compound & symmetry & case & functional & remark & result \\
\hline
gas-phase reaction Ni(dmap)2 + H2 → NiH(dmap) + Hdmap & - & dmap: 1-dimethylamino-2-propoxo & r2SCAN-D4//PBE0-D3(BJ) & not checked against measurements; a ground state's spin is unsure & reaction enthalpy at 298 K 170.6 kJ/mol \\
α-Al2O3 (1-102) surface without adsorbates & - & etch step HBr(g) → Br (on 1 Al) + H (on 1 O) (HBr splitting its H-Br bond, starting over Al and O), periodic slab with a lateral area of 1.22 nm² & RPBE//r2SCAN+rVV10 & not checked against measurements & reaction energy (from the separated reactants to the product) -1.42 eV \\
rearranged configuration of the OH-covered amorphous SiO2 surface after exchange of 0.7 OH groups per nm² for Cl & - & reaction OH(surface) + 1/2 Cl2(g) → Cl(surface) + 1/2 O2(g) + 1/2 H2(g), lateral cell area of 1.45 nm² & rev-vdW-DF2//r2SCAN+rVV10 & not checked against measurements; one patch of a glass that a learned potential made & mean reaction energy (from zero up to this coverage) 1.74 eV \\
β-Ga2O3 & C2/m & Mn on Ga's site, charge 0, spin 2, on the Ga site with 6 O at a mean 2.00 Å, about C1 symmetry, nucleus: Ga with 6 O at 1.94 to 2.07 Å, 3.06 Å from the atom with the most spin, mean of 2 alike & PBEsol on HSE06 geometries & the isotropic part lacks core polarization & isotropic ⁶⁹Ga hyperfine coupling a 13.9 MHz; axial ⁶⁹Ga hyperfine coupling b (A∥ = a + 2b) 0.81 MHz \\
gas-phase ion-pair formation e⁻ + WCp2H2 → WCpH2⁺ + Cp⁻ + e⁻ & - & - & r2SCAN-D4//ωB97X-D3(BJ) & not checked against measurements & thermochemical threshold energy at 0 K 10.35 eV \\
surface-hydroxylated m-HfO2(-111) (2.3 OH_t and 2.3 OH_br per nm²) & - & Si atom (in C3H9Si; bonded to 3 C, and to O of the surface) of the adsorbed product of the step O-H* + SiMe3(NMe2) → O-SiMe3* + HNMe2, coverage 0.76 × 10¹⁴ cm⁻² & HSE06 ΔSCF on r2SCAN+rVV10 geometries & its lab check passed, but had no case like this; the product may have lower forms & core-level Si 2p3/2 binding energy (from the vacuum level of the adsorbate-free surface, calibrated to one measured line) 106.00 eV \\
Cu & Fm-3m, No. 225 & relaxed [111] tensile loading at a fixed hydrostatic pressure of −2 GPa, stress and strain measured from equilibrium at that pressure & r²SCAN & - & transverse strain (perpendicular to the load and to [1-10], at 1% tensile strain) -0.2 %; transverse strain (perpendicular to the load and to [1-10], at 2.5% tensile strain) -0.6 %; transverse strain (perpendicular to the load and to [1-10], at 5% tensile strain) -1.1 %; transverse strain (perpendicular to the load and to [1-10], at 7.5% tensile strain) -1.5 %; transverse strain (perpendicular to the load and to [1-10], at 10% tensile strain) -1.8 % \\
Mo(110)-(2×1) with 0.5 ML of O in threefold hollow sites & - & Cl atom (bonded to 3 Mo of the surface; one of 2 alike) of reacted TiCl4 (split into Cl2Ti (on Mo and O) and 2 × Cl (on Mo)), coverage 0.89 × 10¹⁴ cm⁻² & PBEsol ΔSCF on r2SCAN+rVV10 geometries & not checked against measurements; other products may be lower & core-level Cl 2p3/2 binding-energy shift (relative to Cl bonded to Ti in gaseous TiCl4, after adding the adsorbate-free surface's work function) -1.87 eV \\
benzaldehyde adsorbed on Si(100)-(2×1), with one H on each dimer atom & - & not dissociated, surface concentration 0.85E14 cm-2 & r2SCAN+rVV10 & at best metastable, as a reacted form is lower in r2SCAN+rVV10 & deformation energy of the surface 0.03 eV; deformation energy of the adsorbate 0.01 eV; interaction energy of the deformed adsorbate and surface -0.46 eV; nonlocal dispersion term of the adsorption energy -0.31 eV \\
clean W(110) & - & reaction Mo(NMe2)4 → C8H23MoN4* + H* (by C-H scission; Mo(NMe2)4 = tetrakis(dimethylamido)molybdenum) at a full inhibitor layer of aniline (bound by aniline → C6H6N* + ½ H2; 2.0 per nm²), supercell area 1.48 nm², p_gas = 10 Pa & transition-state theory on rev-vdW-DF2//r2SCAN+rVV10 & not checked against measurements; an unconfirmed saddle; with estimated vibrations & Arrhenius activation energy of the reaction from the adsorbed state (250 °C) 0.51 eV; log10 of the rate constant of the reaction from the adsorbed state in s⁻¹ (250 °C) 3.7; log10 of the reverse rate constant in s⁻¹ (250 °C) 3.9; log10 of the reaction probability per collision (250 °C) -8.0 \\
tetragonal (P42/nmc) ZrO2 with Si on 6.25% of the cation sites & - & clamped to the polar phase's (111) plane at -1% biaxial strain, in its own lowest orientation, one quasi-random Zr30Si2O64 cell & r2SCAN+rVV10 & this method missed its lab check & energy relative to the polar Pca21 film -50.3 meV per formula unit \\
filled Re3B-type V3PN & - & - & PBEsol + Boltzmann transport & the same calculation in r2SCAN missed its lab check; the phonons aren't converged; the mean free path is too short for Boltzmann transport to be reliable & phonon-limited resistivity at 673 K (along a) 175 μΩ cm; phonon-limited resistivity at 673 K (along b) 259 μΩ cm; phonon-limited resistivity at 673 K (along c) 122 μΩ cm; phonon-limited resistivity at 673 K (averaged over directions) 168 μΩ cm \\
Al(N(CH3)2)2* dissociation to Al(N(CH3)2)* + N(CH3)2* on the mixed Al/Ni termination of NiAl(110) & - & - & rev-vdW-DF2 & this method missed its lab check & activation barrier from the adsorbed reactant 1.09 eV \\
polar orthorhombic (Pca21) Hf0.5Zr0.5O2 with Er on 6.25% of the cation sites and compensating vacancies on 1.56% of the O sites & - & stress-free, one quasi-random Hf15Zr15Er2O63 cell, single domain, axis 1 the long one and 3 along the polarization as counted from fluorite & r2SCAN+rVV10 & not checked against measurements & piezoelectric constant e33 -1.41 C/m²; piezoelectric constant e31 -1.28 C/m²; piezoelectric constant e32 -1.56 C/m²; piezoelectric constant e15 -0.18 C/m²; piezoelectric constant e24 0.65 C/m² \\
a 2-atom Sn cluster on bare β-Mo2N(001) & - & lowest form found, unreacted with the surface & GGA-PBEsol & the same calculation in r2SCAN+rVV10 missed its lab check & binding energy per atom against isolated adatoms (positive if bound) -0.33 eV; energy to detach one atom as an isolated adatom -0.66 eV \\
aqueous cleavage of the Si-O bond of Si(CH=CH2)(OH)2-OSiH3 (a cluster model of a low-k film or a silane's monolayer) by OH⁻ & - & 1 M etchant, 3 more waters treated explicitly, associative channel & ωB97M-V/SMD//B3LYP-D4 & this method missed its lab check; the change with temperature is unreliable & Gibbs energy barrier at 80 °C (largest rise from the reactants or any minimum reached first) 55.3 kJ/mol; log10 of the Eyring rate per bond in s⁻¹ (80 °C, 1 mol/L of etchant) 4.7 \\